Computed values

MoSe2Te2W (space group P-6m2, #187), +1% isotropic strain within the (0001) plane
functional: DFT (LDA)
theoretical min. direct gap: 0.290 eV

AlAs2In2Sb (space group Imm2, #44), using the In2AlP2Sb cell parameters
functional: DFT-PBEsol
average nearest-neighbour interatomic distance: 2.536 Å
mean bond length between the As site and its 4 nearest neighbours: 2.549 Å

MnBi2S4 (manganese bismuth sulfide), sheet, under an in-plane biaxial strain of -0.5%
functional: DFT-PBEsol
CBM depth below vacuum: 4.68 eV

Ag-Cu-Al compound AgCu2Al (space group Fm-3m, #225)
functional: EAM (force field)
C11: 86.26 GPa
C12: 110.1 GPa
C44: 49.46 GPa

BaSr2Cl6 (barium strontium chloride) (space group P-6, #174), (0001) in-plane biaxial strain of -4.5%, no out-of-plane cell relaxation
functional: BLYP
remark: doubtful
directionally averaged hole effective mass (harmonic mean): 1.234 m₀

ZnO (zinc oxide), (0001) in-plane biaxial strain of -2.4%, no out-of-plane cell relaxation
functional: Tersoff (force field)
lowest zone-center optical phonon frequency (negative if imaginary): -30.33 cm^-1

Cl2MoN2Ta (space group P-6m2, #187)
functional: PET-OMAD-S (machine-learned potential)
remark: doubtful: it includes the strain energy of another functional's geometry
formation enthalpy: -0.35 eV atom⁻¹

LaAgO2 (lanthanum silver oxide) (space group R-3m, #166)
functional: DFT-PBE
mean atomic volume: 19.7 Å³/atom

ZrTiCoSi2 (zirconium titanium cobalt silicide) (space group I-4m2, #119)
functional: DFT-PBE
net magnetic moment μ: 0.24 μB per atom

Ge5Si (space group Imm2), +1.5% biaxial strain in the (001) plane
functional: Tersoff (force field)
elastic strain energy: 4.667 meV/atom
mean in-plane stress σ∥ (positive = tensile): 2.204 GPa

MgZn2O3 (space group Cm), +2% biaxial strain in the (001) plane, other dimensions held
functional: DFT (LDA)
directionally averaged hole effective mass (harmonic mean): 0.684 m₀

CdH2O4Sn (space group Pm, #6)
functional: PBE+U
theoretical band gap: 1.18 eV